DFT results

thiospinel CuTi₂S₄ (+1% equibiaxial strain in (001)) was studied in GFN1-xTB (tight binding), where its N(E) within ~0.4 eV of EF equals 1.021 states/eV per atom, its energy difference ΔE with respect to the unstrained lattice equals 1.248 meV atom⁻¹ and its avg. in-plane stress (+ = tension) equals 1.030 GPa.

Within r2SCAN+D3(BJ)-ATM, skutterudite LaRu₄P₁₂ is found to have a N(E) within ~0.4 eV of EF of 0.198 states/eV per atom.

Within r2SCAN meta-GGA, orthorhombic Zr₃TaTi₄Si₈ [Pmm2] is found to have a N(E) within ~0.4 eV of EF of 0.511 states/eV per atom.

hexagonal Ta₃FeS₆ [P6₃22] (ferromagnetic order) was studied in r2SCAN meta-GGA, where its N(E) within ~0.4 eV of EF equals 0.277 states/eV per atom, its spin polarization around the Fermi energy equals 44.52 % and its maximum local spin moment equals 1.343 μB.

Within AM05, monoclinic NbWHf₂O₈ [Pm] is found to have a N(E) within ~0.4 eV of EF of 0.372 states/eV per atom.

hexagonal CrFeNi₂P₂ [P-62m] (+1.5% equibiaxial strain in (0001)) was studied in DFT (PBE), where its N(E) within ~0.4 eV of EF equals 0.769 states/eV per atom, its spin polarization around the Fermi energy equals -20.37 %, its maximum local spin moment equals 2.125 μB, its energy difference ΔE with respect to the unstrained lattice equals 4.305 meV atom⁻¹ and its avg. in-plane stress (+ = tension) equals 3.432 GPa.

Within DFT-LDA, Nb2WReS8 [P3m1] is found to have a N(E) within ~0.4 eV of EF of 0.525 states/eV per atom and a maximum local spin moment of 0.032 μB.

tetragonal SnZnO₂ [P4mm] (at 0.5 GPa) was studied in r2SCAN+D3(BJ), where its N(E) within ~0.4 eV of EF equals 0.136 states/eV per atom.